DFT results

Task: estimate the HSE06 result for Ba5Bi2O2 (P4/mmm).
Answer: calculated bandgap 0.77 eV

Task: estimate the HSE06 result for Br6 Sb1 Sn1 Tl1 (P312).
Answer: calculated bandgap 2.80 eV